O vacancy with 2 H atoms added near the interface between amorphous Al2O3 and β-Ga2O3(-201), 3.3 Å into β-Ga2O3 from interface 1 / HSE06 hybrid DFT (remark: one site in one model; the passivant doesn't stay bonded at the defect; this method missed its lab check) / isotropic Ga-69 hyperfine coupling of the atom with the most spin (charge state +3): 1709.4 MHz